Calculated properties

At the GGA-PBE level, La3Mg (111) [Pm-3m, no. 221] (8.7 Å film) shows a WF of 3.04 eV.
According to PBE+D3(BJ), α′-Ag3In (111) [Pm-3m, no. 221] (9.8 Å film) has a WF of 4.31 eV.